First-principles data

hybrid DFT (HSE06) predicts that triclinic ordered GaSbTe2.5Se0.5 (P1, #1) has a mean atomic volume of 34 Å³ per atom.